Computed values

1. (110) GaNbRh2 surface (space group I4/mmm, No. 139): DFT-r2SCAN work function 4.29 eV
2. AgCuHgSiS4 (space group I-4): r²SCAN+rVV10 shear modulus 21 GPa, Young's modulus 58 GPa
3. AgP2Se6V (space group P1, No. 1): r²SCAN+rVV10 density 4.91 g/cm³, energy above competing phases -24 meV/atom, cohesive energy 3.51 eV/atom
4. Ba2Ir3O8 (space group C2/m): r²SCAN+rVV10 density 8.38 g/cm³, energy above competing phases 63 meV/atom, cohesive energy 5.46 eV/atom
5. N2O11Zr7 (space group P1, No. 1): DFT-HSE06 formation energy -3.23 eV/atom
6. Nb5N6 (space group P63/mcm), (10-12) surface: DFT-r2SCAN adsorption energy of whole CH4 in r2SCAN -0.20 eV
7. tungsten digermanide (WGe2) (space group Pnma, No. 62), (001)-oriented surface: DFT-r2SCAN work function 4.72 eV
8. PbZr2O2 (space group I4/mmm), interstitial S: DFT-PBEsol binding energy of one added S atom -0.01 eV, volume that one added S atom takes up 24.6 Å³, change of the cell's net moment with one S atom added 0.00 μB
9. Br3La3Si (space group Pm-3m, No. 221): r²SCAN+rVV10 formation energy -1.65 eV/atom
10. Ba24Zr5MoO36 (space group P-3), (210) surface: DFT-r2SCAN ionization potential 1.37 eV
11. Pr2Rh3Ge (space group R-3m): DFT-r2SCAN formation energy -0.81 eV/atom
12. B2C2Ce (space group P4/mbm, No. 127): DFT-PBEsol mean surface energy of the equilibrium shape 1.74 J/m², share of the equilibrium shape on its main form of face 58 %, flatness of the equilibrium shape 1.28, elongation of the equilibrium shape 1, formation energy of a 5 nm particle -0.287 eV per atom
13. (2-1-11) AlGeMo surface (space group P3212, No. 153): DFT-r2SCAN adsorption energy of H2O by r2SCAN -0.63 eV, adsorption energy of NH3 by r2SCAN -1.05 eV, adsorption energy of H2O less that of NH3 by r2SCAN 0.416 eV
14. HgSb2O6 (space group P-31m): the study of doping limits (r²SCAN, against HSE06's band edges) n-type doping limit below the conduction-band bottom -1.23 eV, p-type doping limit above the valence-band top 2.00 eV
15. Dy2ThRu (space group Pnma): DFT-r2SCAN formation energy -0.39 eV/atom
16. SmFe2SiC (space group Cmcm), (110) surface: DFT-r2SCAN work function 2.74 eV
17. BrIrPr (space group P-3m1, No. 164): r²SCAN+D4 elongation of the equilibrium shape 1, flatness of the equilibrium shape 12.48, share of the equilibrium shape on its main form of face 86 %, mean surface energy of the equilibrium shape 0.21 J/m², sphericity of the equilibrium shape 0.39
18. (121) Co4Pt surface (space group I4/m, No. 87): DFT-r2SCAN work function 5.01 eV
19. Sc9O5Te5 (space group P4/n): r²SCAN+rVV10 magnetic moment 0.00 μB/atom
20. B4C16FeN16Zn (space group P-3m1, No. 164): DFT-HSE06 calculated band gap 5.00 eV
21. CaSb4Te7 (space group P-3m1, No. 164): DFT-HSE06 calculated band gap 0.48 eV
22. CMg4N4 (space group Pnma, No. 62): DFT-HSE06 calculated least direct gap 3.23 eV
23. Na2NiO3 (space group C2/m, No. 12): RPBE (remark: relaxed again to a volume 10% larger than its try's) adsorption energy of O by RPBE 2.24 eV, adsorption energy of Cl by RPBE -0.12 eV, adsorption energy of O less that of Cl by RPBE 2.36 eV
24. AgPb11Sn4Te16 (space group I4/mmm, No. 139): DFT-PBEsol formation energy -0.30 eV/atom